crystal, symmetry, theory, volume per atom [Å³/atom]
RbAlS3, Cc, r2SCAN+rVV10, 27
Zr2NiAu3Al2, P3m1, r2SCAN, 17
Ba2InRhO6, Fm-3m, r2SCAN, 14
Mg3AuAl3Ge2, P-62m, r2SCAN, 18
C10H8N6Se2Zn, Cmce, r2SCAN+rVV10, 12
Cu7Ag2Au2, P-1, r2SCAN, 14
MgAl2, Fd-3m, r2SCAN, 18
Ba8PtAs2, C2/m, r2SCAN, 49